Simulation summary

## R-Nb2O5 [C2/m]
hybrid DFT (HSE06) results
minimum interatomic distance: 1.755 angstrom

## RuIr [Pmma]
PBEsol+DMFT results
largest persistent d-electron local moment in the paramagnet: 0.099 μ_B
largest instantaneous d-shell magnetic moment: 1.578 μ_B
quasi-particle mass in units of the bare band mass: 1.108

## Mg<sub>4</sub>In<sub>2</sub>N [I4<sub>1</sub>/amd, #141]
hybrid DFT (HSE06) results
calculated band gap: 0.0 eV

## Hf<sub>2</sub>C(11-20) [R-3m, #166], 4.9 Å thin film
DFT (r2SCAN) results
remark: doubtful: the average over energy may be far from the value at the Fermi level itself, and can even change the other way
D(E) averaged from about 0.2 eV below to about 0.2 eV above E<sub>F</sub>: 0.804 states/eV per atom

## TaW<sub>3</sub>S<sub>7</sub>Se [Pm, #6], P substitutional on S (P<sub>S</sub>) (site 5 of 7), 1 of 28 replaced
GFN1-xTB (tight binding) results
D(E) averaged from about 0.4 eV below to about 0.4 eV above E<sub>F</sub>: 0.418 states/eV per atom

## Pt<sub>2</sub>In<sub>3</sub> [P-3m1, #164], Ga substitutional on Pt (Ga<sub>Pt</sub>), 1 of 12 replaced
DFT-PBEsol results
remark: doubtful
ΔE<sub>sub</sub>: 1.8 eV

## LaNbO<sub>4</sub>(010) [P2/c, #13], 11.3 Å thin film
HSEsol+SOC results
conduction band minimum below the vacuum level: 2.7 eV

## LiMgN [F-43m], (110) surface, 7.0 Å film
DFT-PBEsol results
ionisation energy: 3.9 eV

## CrAg8 [I4/mmm], neutral Ag vacancy (next to 10 Ag and 2 Cr), 27-atom cell, Cr-rich
mBEEF results
remark: doubtful: it includes the strain energy of another functional's geometry
energy of formation: 0.8 eV

## NiAl<sub>2</sub>, thin film exposing the (100) face, t<sub>film</sub> ≈ 8 Å, surface ∥ parent {100}_tet, Si replacing the outermost Al
DFT-PBEsol results
work function Φ: 4.6 eV

## PtAuCuIn(100) [I-4m2, #119], 9.9 Å thin film
DFT-PBEsol results
E<sub>surf</sub>: 1.4 J m-2

## TiMoC<sub>2</sub>(10-10) [R-3m, #166], 3.5 Å thin film
hybrid DFT (HSE06) results
work function Φ: 3.8 eV

## VMoO<sub>5</sub> [P4/n, #85], Au substitutional on Mo (Au<sub>Mo</sub>), 1 of 4 replaced
DFT-PBEsol results
D(E) averaged from about 0.4 eV below to about 0.4 eV above E<sub>F</sub>: 0.088 states/eV per atom
spin polarization near E<sub>F</sub>: -5.01 %
net μ<sub>spin</sub> per cell: 0.992 μ_B
largest single-site spin moment (m<sub>max</sub>): 0.357 μ_B

## δ-Pd<sub>2</sub>Al<sub>3</sub>, Co substitutional on Pd (Co<sub>Pd</sub>), 1 of 18 replaced
SOGGA results
remark: doubtful: the average over energy may be far from the value at the Fermi level itself, and can even change the other way
D(E) averaged from about 0.4 eV below to about 0.4 eV above E<sub>F</sub>: 0.248 states/eV per atom

## Ti<sub>2</sub>CrPt<sub>9</sub> [P4/mmm, #123]
r2SCAN+rVV10 results
D(E) averaged from about 0.4 eV below to about 0.4 eV above E<sub>F</sub>: 0.637 states/eV per atom
spin polarization near E<sub>F</sub>: 36.48 %
largest single-site spin moment (m<sub>max</sub>): 3.481 μ_B

## SrCaYAgSe<sub>4</sub> [P2/m, #10]
DFT (r2SCAN) results
bulk modulus K: 56 GPa

## Ag<sub>12</sub>Ga<sub>3</sub>Sn [P4/mmm, #123], Li substitutional on Ga (Li<sub>Ga</sub>) (site 2 of 2), 1 of 6 replaced
DFT (r2SCAN) results
average distance from the dopant site to its 12 nearest neighbors: 2.888 angstrom
ΔV<sub>atom</sub>/V<sub>atom</sub>: -0.218 %

## CuMoO<sub>4</sub>-III, Mg substitutional on Cu (Mg<sub>Cu</sub>), 1 of 4 replaced
DFT (r2SCAN) results
remark: not the ground state
a-axis lattice constant: 4.711 angstrom
b-axis length: 4.876 angstrom
c: 5.799 angstrom
average distance from the dopant site to its 4 nearest neighbors: 2.032 angstrom
ΔV<sub>atom</sub>/V<sub>atom</sub>: -1.069 %

## CsOsNO<sub>3</sub> [Pnma, #62], Cl substitutional on O (Cl<sub>O</sub>) (3-fold site), 1 of 12 replaced
CAM-B3LYP results
calculated energy gap between occupied and unoccupied states: 5.239 eV
net μ<sub>spin</sub> per cell: 1 μ_B
largest single-site spin moment (m<sub>max</sub>): 0.323 μ_B

## Rb<sub>3</sub>CoH<sub>6</sub> [Fm-3m, #225]
DFT-PBEsol results
ν<sub>H</sub>: 0.245
polycrystalline P-wave velocity: 3.608 km/s
aggregate shear-wave velocity V<sub>S</sub>: 2.096 km/s
Debye temperature Θ<sub>D</sub> from the average sound velocity: 281.3 K

## FeSi<sub>2</sub>, thin film exposing the (110) face, around 8 angstroms thick, outermost iron swapped out for manganese
GAM results
remark: doubtful
D(E) averaged from about 0.2 eV below to about 0.2 eV above E<sub>F</sub>: 0.614 states/eV per atom
spin polarization near E<sub>F</sub>: 15.26 %
largest single-site spin moment (m<sub>max</sub>): 3.079 μ_B

## Zn<sub>6</sub>S<sub>5</sub>Se [C2, #5]
HSE12 results
calculated band gap: 3.4 eV

## UCuSb<sub>2</sub> [P4/nmm, #129], Co substitutional on Cu (Co<sub>Cu</sub>), 1 of 8 replaced
DFT-PBEsol results
remark: doubtful
a-axis lattice constant: 4.296 angstrom
c: 9.220 angstrom
average distance from the dopant site to its 4 nearest neighbors: 2.624 angstrom
ΔV<sub>atom</sub>/V<sub>atom</sub>: -0.755 %

## CuSO4, Cl substituting for O (1-fold site) in a sheet, 1 in 16
DFT (r2SCAN) results
remark: not the ground state
net μ<sub>spin</sub> per cell: 3 μ_B
largest single-site spin moment (m<sub>max</sub>): 0.606 μ_B